DFT results

With transition-state theory on r²SCAN+rVV10, we obtain for the reaction [C4H9S]* + HfCl4 → Cl* + [C4H9S]HfCl3 at a full inhibitor layer of butanethiol (bound by BuSH + OH* → C4H9S* + H2O; 5.2 per nm²) on amorphous InGaZnO4 with 6.9 OH per nm² (1.16 nm² cell, gas at 10 Pa) (remark: not checked against measurements; from a constrained structure, not a true saddle; in the adsorbed product the ligand only bridges to the surface; one patch of a glass that a learned potential made; the separated products may be too high; the slab has a lower form; with estimated vibrations) a log10(r_net / s⁻¹) per site at 150 °C, competing reactions neglected of 0.8, a log10(r_net / s⁻¹) per site at 250 °C, competing reactions neglected of 0.2 and a log10(r_net / s⁻¹) per site at 350 °C, competing reactions neglected of -0.1.
Calculations on the reaction [C5HF6O2]* + HfCp(NMe2)3 → NMe2* + [C5HF6O2]Hf(C5H5)(NMe2)2* (HfCp(NMe2)3 = (cyclopentadienyl)tris(dimethylamido)hafnium) at a full inhibitor layer of hexafluoroacetylacetone (enol) (bound by Hhfac + OH* → C5HO2F6* + H2O; 2.5 per nm²) on amorphous HfO2 surface bearing 6.7 OH groups per nm² (1.19 nm² surface unit cell, gas-phase pressure of 10 Pa) with transition-state theory on optB88-vdW//r²SCAN+rVV10 (remark: not checked against measurements; from a constrained structure, not a true saddle; one patch of a glass that a learned potential made; the final products' energy is unknown; with estimated vibrations) yield a log10(r_net / s⁻¹) per site at 150 °C, competing reactions neglected of -47.0, a log10(r_net / s⁻¹) per site at 250 °C, competing reactions neglected of -39.4 and a log10(r_net / s⁻¹) per site at 350 °C, competing reactions neglected of -34.2.
With transition-state theory on rev-vdW-DF2//r²SCAN+rVV10, we obtain for the reaction Hf(OiPr)4 → C12H27HfO4* + H* (by C-H scission; Hf(OiPr)4 = tetraisopropoxohafnium) at a full inhibitor layer of bis(dimethylamino)dimethylsilane (bound by SiMe2(NMe2)2 → SiC4H12N* + C2H6N*; 1.3 per nm²) on clean W(110) surface (1.48 nm² surface unit cell, gas-phase pressure of 10 Pa) (remark: not checked against measurements; an unconfirmed saddle; assumes that the H is carried off; the inhibitors move aside, over an unknown barrier; with estimated vibrations) a log10(r_net / s⁻¹) per site at 150 °C, competing reactions neglected of -12.8, a log10(r_net / s⁻¹) per site at 250 °C, competing reactions neglected of -11.6 and a log10(r_net / s⁻¹) per site at 350 °C, competing reactions neglected of -10.8.
Calculations on the reaction Ru(EtCp)2 → C14H17Ru* + H* (by C-H scission; Ru(EtCp)2 = bis(ethylcyclopentadienyl)ruthenium) at a full inhibitor layer of butanethiol (bound by BuSH → C4H9S* + ½ H2; 5.9 per nm²) on bare Mo(110) (1.54 nm² cell, gas at 10 Pa) with transition-state theory on optB88-vdW//r²SCAN+rVV10 (remark: not checked against measurements; from a constrained structure, not a true saddle; the final products' energy is unknown; the inhibitors move aside, over an unknown barrier; with estimated vibrations) yield a log10(r_net / s⁻¹) per site at 150 °C, competing reactions neglected of -49.0, a log10(r_net / s⁻¹) per site at 250 °C, competing reactions neglected of -39.9 and a log10(r_net / s⁻¹) per site at 350 °C, competing reactions neglected of -33.7.
Calculations on the reaction Ru(tmm)(CO)3 → Ru(tmm)(CO)2* + CO* (Ru(tmm)(CO)3 = tricarbonyl(trimethylenemethane)ruthenium) at a full inhibitor layer of methanethiol (bound by MeSH → CH3S* + ½ H2; 6.1 per nm²), less one molecule per cell, on clean Cu(111) surface (1.48 nm² surface unit cell, gas-phase pressure of 10 Pa) with transition-state theory on optB88-vdW//r²SCAN+rVV10 (remark: not checked against measurements; a spectator ligand has slipped on or left its metal; an unconfirmed saddle; the inhibitors move aside, over an unknown barrier; the product can fall back, so it assumes a further step that takes 1 s; the top may be a constrained point on the way into the layer; with estimated vibrations) yield a log10(r_net / s⁻¹) per site at 150 °C, competing reactions neglected of -25.2, a log10(r_net / s⁻¹) per site at 250 °C, competing reactions neglected of -22.9 and a log10(r_net / s⁻¹) per site at 350 °C, competing reactions neglected of -21.4.
With transition-state theory on HSE06-D3(BJ)//r²SCAN+rVV10, we obtain for the reaction O-H* + RuO4 → O-RuO3(OH)* at a full inhibitor layer of butyltrihydroxysilane (bound by Si(nBu)(OH)3 + H* → SiC4H11O2* + H2O; 2.8 per nm²) on amorphous SiO2 with 4.1 OH per nm² (1.45 nm² cell, gas at 10 Pa) (remark: not checked against measurements; one patch of a glass that a learned potential made; the product can fall back, so it assumes a further step that takes 1 s; the slab has a lower form; with estimated vibrations) a log10(r_net / s⁻¹) per site at 150 °C, competing reactions neglected of -25.2, a log10(r_net / s⁻¹) per site at 250 °C, competing reactions neglected of -22.7 and a log10(r_net / s⁻¹) per site at 350 °C, competing reactions neglected of -21.0.
With transition-state theory on optB88-vdW//r²SCAN+rVV10, we obtain for the reaction O-H* + Ru(EtCp)2 → O-Ru(EtCp)* + EtCpH (Ru(EtCp)2 = bis(ethylcyclopentadienyl)ruthenium) at a full inhibitor layer of butanethiol (bound by BuSH + OH* → C4H9S* + H2O; 3.1 per nm²) on amorphous Ta2O5 surface bearing 4.7 OH groups per nm² (1.27 nm² surface unit cell, gas-phase pressure of 10 Pa) (remark: not checked against measurements; from a constrained structure, not a true saddle; one patch of a glass that a learned potential made; the separated products may be too high; the slab has a lower form; with estimated vibrations) a log10(r_net / s⁻¹) per site at 150 °C, competing reactions neglected of -7.4, a log10(r_net / s⁻¹) per site at 250 °C, competing reactions neglected of -6.4 and a log10(r_net / s⁻¹) per site at 350 °C, competing reactions neglected of -5.8.
Calculations on the reaction RuCpEt(CO)2 → Ru(C5H5)Et(CO)* + CO (RuCpEt(CO)2 = dicarbonyl(cyclopentadienyl)(ethyl)ruthenium) on Cu2O(100) with 5.6×10¹⁴ cm⁻² bridging OH (copper native oxide model) (1.43 nm² surface unit cell, gas-phase pressure of 10 Pa) with transition-state theory on HSE06-D3(BJ)//r²SCAN+rVV10 (remark: r2SCAN+rVV10 missed its lab check on sticking probabilities; a lower path may exist; with estimated vibrations) yield a log10(r_net / s⁻¹) per site at 150 °C, competing reactions neglected of -12.8, a log10(r_net / s⁻¹) per site at 250 °C, competing reactions neglected of -10.7, a log10(r_net / s⁻¹) per site at 350 °C, competing reactions neglected of -9.3 and a log10(r_net / s⁻¹) per site at 450 °C, competing reactions neglected of -8.2.